| Compound | System | Theory | Remark | Result |
|---|---|---|---|---|
| AlN(10-10) with 6.5 × 10¹⁴ NH2 cm⁻² replaced by Br, starting from one NH2 per top Al and one H per top N | reaction NH2(surface) + HBr(g) → Br(surface) + NH3(g), 0.93 nm² cell | HSE06//r²SCAN+rVV10 | not checked against measurements | mean energy change of the reaction on going from zero to this coverage -0.60 eV; mean energy of reaction for raising the coverage from 4.3 per nm² to this value -0.10 eV |
| initially clean Ag(100) after adsorption of 6.0 O atoms per nm² | reaction 1/2 O2(g) → O(surface), 1.33 nm² cell | rev-vdW-DF2//r²SCAN+rVV10 | r2SCAN+rVV10 missed its lab check | mean energy change of the reaction on going from zero to this coverage -0.65 eV; mean energy of reaction for raising the coverage from 3.0 per nm² to this value -0.48 eV |
| OH-covered m-ZrO2(001) with 7.5 nm⁻² bridge-bonded OH, after one-for-one Br-for-OH exchange of 1.9 OH nm⁻² | reaction OH(surface) + 1/2 Br2(g) → Br(surface) + 1/2 O2(g) + 1/2 H2(g), 1.07 nm² cell | rev-vdW-DF2//r²SCAN+rVV10 | not checked against measurements | mean energy change of the reaction on going from zero to this coverage 1.95 eV |
| reconstruction of the clean β-phase Si3N4 (0001) face, decorated with 4.0 chlorine adatoms per nm² | reaction 1/2 Cl2(g) → Cl(surface), 1.50 nm² cell | r²SCAN+rVV10 | not checked against measurements; a rebuilt layer, which a real surface needn't reach; its edge-sharing tetrahedra may be unusually reactive | mean energy change of the reaction on going from zero to this coverage -2.52 eV; mean energy of reaction for raising the coverage from 2.7 per nm² to this value -2.86 eV |
| clean GaAs(110) surface after uptake of 3.0 H atoms/nm² | reaction H(g) → H(surface), 1.35 nm² cell | rev-vdW-DF2//r²SCAN+rVV10 | r2SCAN+rVV10 missed its lab check on metals | mean energy change of the reaction on going from zero to this coverage -2.46 eV |
| H-terminated 2×1 diamond(100) surface (one H per dimer atom) carrying 2.0 adsorbed HCl per nm² | reaction HCl(g) → HCl(surface, split or whole), 1.01 nm² cell | r²SCAN+rVV10 | this method missed its lab check on metals; a rebuilt layer, which a real surface needn't reach | mean energy change of the reaction on going from zero to this coverage 0.31 eV; mean energy of reaction for raising the coverage from 1.0 per nm² to this value -0.29 eV |
| Ge(110), with one H on each top Ge atom, after replacing 8.8 H per nm² by Cl | reaction H(surface) + HCl(g) → Cl(surface) + H2(g), 1.36 nm² cell | RPBE//r²SCAN+rVV10 | r2SCAN+rVV10 missed its lab check on metals | mean energy change of the reaction on going from zero to this coverage -0.17 eV; mean energy of reaction for raising the coverage from 6.6 per nm² to this value 0.22 eV |
| Si(110), with one H on each top Si atom, after adsorbing 2.4 HF per nm² | reaction HF(g) → HF(surface, split or whole), 1.25 nm² cell | HSE06//r²SCAN+rVV10 | r2SCAN+rVV10 missed its lab check on metals; a rebuilt layer, which a real surface needn't reach | mean energy of reaction for raising the coverage from 1.6 per nm² to this value -0.74 eV |
| anatase TiO2(001) following replacement of oxygen by chlorine on the bare surface, 7.0 O/nm² removed and 2 Cl added per O | reaction O(surface) + 2 HCl(g) → 2 Cl(surface) + H2O(g), 1.28 nm² cell | r²SCAN+rVV10 | not checked against measurements; a rebuilt layer, which a real surface needn't reach; the starting surface has a lower form | mean energy change of the reaction on going from zero to this coverage -0.93 eV; mean energy of reaction for raising the coverage from 5.5 per nm² to this value -0.15 eV |
| initially bare (110) surface of rutile GeO2 after exchanging 3.7 oxygen atoms per square nanometer for 2 bromine atoms apiece | reaction O(surface) + 2 HBr(g) → 2 Br(surface) + H2O(g), 1.07 nm² cell | RPBE//r²SCAN+rVV10 | not checked against measurements; a rebuilt layer, which a real surface needn't reach; sensitive to the slab's thickness; this coverage is unstable against its neighbours, or a lower structure was missed | mean energy change of the reaction on going from zero to this coverage -0.15 eV; mean energy of reaction for raising the coverage from 2.8 per nm² to this value -0.22 eV |
| H-adsorbed wurtzite ZnO(10-10) (11.9 atoms/nm², initially bare) | reaction 1/2 H2(g) → H(surface), 1.34 nm² cell | HSE06//r²SCAN+rVV10 | not checked against measurements; a rebuilt layer, which a real surface needn't reach | mean energy change of the reaction on going from zero to this coverage -0.33 eV; mean energy of reaction for raising the coverage from 8.9 per nm² to this value -0.38 eV |
| surface formed by adsorbing 7.1 S per nm² on clean NiSi(010) (Miller indices in the Pnma cell whose shortest axis is b) | reaction 1/2 S2(g) → S(surface), 1.13 nm² cell | rev-vdW-DF2//r²SCAN+rVV10 | not checked against measurements; a rebuilt layer, which a real surface needn't reach; the starting surface has a lower form | mean energy change of the reaction on going from zero to this coverage -2.36 eV; mean energy of reaction for raising the coverage from 3.5 per nm² to this value -2.08 eV |
| initially bare Ru(10-10), after adsorbing 17.4 F per nm² | reaction F(g) → F(surface), 0.92 nm² cell | rev-vdW-DF2//r²SCAN+rVV10 | r2SCAN+rVV10 missed its lab check; a rebuilt layer, which a real surface needn't reach; its electronic state is in doubt; r2SCAN+rVV10's magnetism here may be an artefact | mean energy change of the reaction on going from zero to this coverage -3.93 eV |
| initially bare amorphous Al2O3 slab with 0.9 O/nm² removed and 2 Br added in place of each | reaction O(surface) + 2 HBr(g) → 2 Br(surface) + H2O(g), 1.11 nm² cell | rev-vdW-DF2//r²SCAN+rVV10 | not checked against measurements; a rebuilt layer, which a real surface needn't reach; one patch of a glass that a learned potential made | mean energy change of the reaction on going from zero to this coverage -1.99 eV |
| clean ZrN(100) surface after uptake of 7.2 F atoms/nm² | reaction 1/2 F2(g) → F(surface), 0.84 nm² cell | r²SCAN+rVV10 | not checked against measurements | mean energy change of the reaction on going from zero to this coverage -4.99 eV; mean energy of reaction for raising the coverage from 4.8 per nm² to this value -4.66 eV |
| surface-hydroxylated (111)-oriented MgO with 13.1 OH/nm² in bridging positions, modified by adsorption of 4.4 HCl/nm² | reaction HCl(g) → HCl(surface, split or whole), 0.92 nm² cell | HSE06//r²SCAN+rVV10 | not checked against measurements; a rebuilt layer, which a real surface needn't reach | mean energy change of the reaction on going from zero to this coverage -0.66 eV; mean energy of reaction for raising the coverage from 2.2 per nm² to this value -0.59 eV |